DFT results

Formula; Case; Method; Remark; Defect-induced initial-state Al 2p core-level shift for one atom 3.2 Å from the defect center [eV]; Defect-induced initial-state O 1s core-level shift for one atom 3.2 Å from the defect center [eV]; Change in O 1s binding energy on introducing the defect (initial-state model, 2-atom average at 3.3 Å from the defect centre) [eV]
orthorhombic-phase (100) Hf0.5Zr0.5O2 on top of a-Al2O3; "interstitial O (charge +2; spin moment 2 μB; 0.6 Å into the amorphous Al2O3 from the interface; nearest its centre are O at 0.0 Å, O at 1.2 Å and O at 2.2 Å) in a stack"; PBEsol on HSE06 geometries; "atoms' shifts narrowly missed their lab check; one small model of the interface; the alloy is an ordered stand-in; a lower structure may be missing"; 0.50; 0.50; 0.31